{"compound": "LiMg2TcN4", "space_group": "Pmn21", "method": "DFT (r2SCAN)", "electrons per atom (filled shells, Tc 4d)": 4.5, "band centre from the valence band top (filled shells, Tc 4d) [eV]": -4.10, "electrons per atom (filled shells, N 2p)": 4.4, "band centre from the valence band top (filled shells, N 2p) [eV]": -1.94}
{"compound": "La₃NSe₃", "space_group": "No. 62", "method": "r2SCAN+rVV10", "elastic constant (C11) [GPa]": 56.2, "elastic constant (C12) [GPa]": 49.7, "elastic constant (C13) [GPa]": 25.4, "elastic constant (C22) [GPa]": 117, "elastic constant (C23) [GPa]": 41.3, "elastic constant (C33) [GPa]": 93.8}
{"compound": "Mg₂Li₂Si₄O₁₁", "space_group": "No. 2", "method": "DFT (r2SCAN)", "distance to the next valence band [eV]": 0.01}
{"compound": "MgRb₂Po₂", "space_group": "No. 72", "method": "r2SCAN+rVV10", "electrons per atom (filled shells, Rb 4p)": 6.0, "band centre from the valence band top (filled shells, Rb 4p) [eV]": -11.10, "electrons per atom (filled shells, Po 6p)": 5.3, "band centre from the valence band top (filled shells, Po 6p) [eV]": -1.01}
{"compound": "K3InPu2S6", "space_group": "C2/m", "method": "r2SCAN+rVV10", "energy of formation [eV per atom]": -1.67}
{"compound": "RuGd₃O₇", "space_group": "No. 63", "method": "r2SCAN shifted to the HSE06 gap", "refractive index at long wavelengths": 2.33, "electronic permittivity": 5.43, "refractive index at 589 nm": 2.50, "birefringence at long wavelengths": 0.036, "birefringence at 589 nm": 0.066, "onset of direct absorption at 1 per μm [eV]": 2.40}
{"compound": "Sn₂Ru₂Mg", "space_group": "No. 127", "method": "DFT (r2SCAN)", "resistivity times mean free path along worst axis [×10⁻¹⁶ Ω m²]": 22.0}
{"compound": "KCdAu3(CN)6", "space_group": "P312", "method": "DFT (r2SCAN)", "distance to the next valence band [eV]": 0.00}
{"compound": "Pu₂InCl₆", "space_group": "No. 162", "method": "r2SCAN+rVV10", "effective density of valence states at 300 K [per cm³]": 1.1e+21, "distance to the next valence band of its spin [eV]": 0.33, "distance to the valence top of the other spin [eV]": 2.48}
{"compound": "Zr₆MnCsI₁₄", "space_group": "No. 64", "method": "r2SCAN+rVV10", "mean electron mass [electron masses]": 4.10}
{"compound": "K₄P₄O₁₂·2H₂O", "space_group": "No. 2", "method": "DFT (r2SCAN)", "hole mass (at 4° from c) [m_e]": 26}
{"compound": "V6Mo2Mn", "space_group": "C2/m", "method": "DFT (r2SCAN)", "states at the Fermi level per eV per atom of its element (V 3d)": 0.91, "states at the Fermi level per eV per atom of its element (Mo 4d)": 0.39, "states at the Fermi level per eV per atom of its element (Mn 3d)": 0.52}
{"compound": "La₈C₈Cl₅", "space_group": "No. 14", "method": "DFT (r2SCAN)", "electrons per atom (filled shells, Cl 3p)": 5.4, "band centre from the Fermi level (filled shells, Cl 3p) [eV]": -6.05}
{"compound": "VNa₂KF₆", "space_group": "No. 14", "method": "r2SCAN+U shifted to the HSE06 gap", "onset of direct absorption at 1 per μm [eV]": 7.40, "calculated onset above band gap [eV]": 3.72, "onset of direct absorption at 10 per μm [eV]": 7.61, "direct absorption at 589 nm [per μm]": 0.00, "efficiency of an ideal solar cell 0.5 μm thick by direct absorption [%]": 0.1}
{"compound": "C₁₄H₁₁ClN₂OS", "space_group": "No. 2", "method": "r2SCAN+rVV10", "bulk over shear modulus": 2.26, "longitudinal sound speed [km/s]": 3.53, "transverse sound speed [km/s]": 1.86, "mean sound speed [km/s]": 2.08, "Debye temperature [K]": 284, "minimum lattice thermal conductivity [W/(m K)]": 0.84}
{"compound": "GaRh₄La₂Ge₃", "space_group": "No. 115", "method": "DFT (r2SCAN)", "plasma frequency [eV]": 3.69, "rms Fermi velocity [×10⁵ m/s]": 3.88, "resistivity times mean free path [×10⁻¹⁶ Ω m²]": 15.2, "lowest plasma frequency [eV]": 2.05, "highest plasma frequency [eV]": 4.29, "resistivity times mean free path along best axis [×10⁻¹⁶ Ω m²]": 11.5}